- Rh/TiN/Rh via interface, fcc Rh(111) on both sides, with 4 atomic planes of rock-salt TiN(001), written from the bottom layer up, lattice-matched with 16:11:16 surface cells, strains up to 1.6%, close-packed rows misoriented by 4° at the lower interface and 4° at the upper, upper lead a twin of the lower: r²SCAN (remark: an idealized interface) d_int (TiN to upper Rh) 2.26 Å, min. N-Rh interatomic distance, TiN/Rh (top interface) 2.20 Å, min. Ti-Rh interatomic distance, TiN/Rh (top interface) 2.40 Å
- amorphous InGaZnO4 of low density (5.24 g/cm³), O atom (bonded to 1 In, 1 Ga and 2 Zn at 1.98 to 2.27 Å), defect-free, quenched sample 1: r²SCAN (remark: such values missed their lab check; a learned potential made the glass) ¹⁷O NMR quadrupolar coupling parameter C_Q -4.29 MHz, ηQ 0.43